Calculated properties

According to r2SCAN, Al3BN2P2 (space group P3m1) has a density of states within about 0.2 eV of the Fermi level of 0.033 states/eV per atom. According to WC, Bi substituting for Sb in La5Sb3 (space group P63/mcm) (1 in 12) has a density of states within about 0.4 eV of the Fermi level of 1.026 states/eV per atom. At the PBEsol level, the (110) surface plane of monoclinic In3Ag8 (space group C2/m, monoclinic) (11.2 Å thick film) shows a surface energy of 1.04 J/m². At the PBEsol level, trigonal Ni2RuW2Si4 (space group P3m1, trigonal) shows a bulk modulus of 197 GPa.